With evGW0@r2SCAN, we obtain for ordered Hf$_{0.75}$Ti$_{0.25}$O$_2$ in No. 221 a calculated lowest direct band-gap energy E$_{dir}$ of 3.452 eV.

With B3LYP, we obtain for Hg$_3$Zn$_3$Se$_4$Te$_2$ in No. 156 (+2% (0001) biaxial strain) (remark: doubtful: the k-mesh, or the interpolation on it, may be too coarse) a calculated lowest direct band-gap energy E$_{dir}$ of 0.311 eV.